DFT results

r2SCAN run on (111) vacancy-ordered double perovskite Cs2PtI6 surface, t_film = 6.5 Å finished: surface energy = 0.08 J/m²
LDA run on (100) InAl4P3As2 surface [Imm2], t_film = 8.0 Å (remark: doubtful: it includes the strain energy of another functional's geometry) finished: surface energy = 0.93 J/m²
PET-MAD-S 1.6 (machine-learned potential) run on (110) ordered Hf0.5Zr0.5O2 surface [I4_1/a], t_film = 3.6 Å finished: surface energy = 1.10 J/m²
EAM (force field) run on (101) CuAl2-type Ta2Ni surface, t_film = 9.6 Å finished: surface energy = 2.29 J/m²
PET-OMat-S (machine-learned potential) run on (110) NiCu5 surface [C2/m], t_film = 9.8 Å finished: surface energy = 1.80 J/m²
SevenNet-0 (machine-learned potential) run on (010) HfZrTiN3 surface [Imm2], t_film = 6.7 Å finished: surface energy = 1.38 J/m²
PET-OMAD-S (machine-learned potential) run on (10-10) Na2AgSn surface [P6_3/mmc], t_film = 12.6 Å finished: surface energy = 0.62 J/m²
PBEsol run on (110) fcc Ca surface, t_film = 13.5 Å finished: surface energy = 0.60 J/m²
PBE run on SiO2 [I-4], (110) surface, 6.3 Å film finished: surface energy = 1.58 J/m²; vs measured: SiO2 (phase not stated): mean surface energy = 0.307 J/m² (silica)
PET-OMat-S (machine-learned potential) run on (100) ordered AlP0.2As0.8 surface [Imm2], t_film = 8.0 Å finished: surface energy = 0.73 J/m²
PBE run on (110) SnS2 surface [I-42d], t_film = 5.7 Å (remark: doubtful: it includes the strain energy of another functional's geometry) finished: surface energy = 0.28 J/m²
PBE run on Rh2O3 [R-3c], (0001) surface, 4.7 Å film finished: surface energy = 1.15 J/m²
r2SCAN run on (100) LaNi2Si2 surface [I4/mmm], t_film = 4.1 Å (remark: doubtful: it includes the strain energy of another functional's geometry) finished: surface energy = 1.51 J/m²
PET-OMAD-S (machine-learned potential) run on (100) Hf5C2N3 surface [R-3m], t_film = 8.4 Å finished: surface energy = 3.70 J/m²
PET-OMat-S (machine-learned potential) run on (11-20) ordered TiSe0.5S0.5 surface [P-6m2], t_film = 9.8 Å finished: surface energy = 0.90 J/m²
PET-OMat-S (machine-learned potential) run on (110) LiZn surface [Pm-3m], t_film = 4.3 Å finished: surface energy = 0.53 J/m²